Task: estimate the r2SCAN-L result for CaRuGa₂ (Pnma, #62) (remark: doubtful: it includes the strain energy of another functional's geometry).
Answer: energy of formation -0.46 eV/atom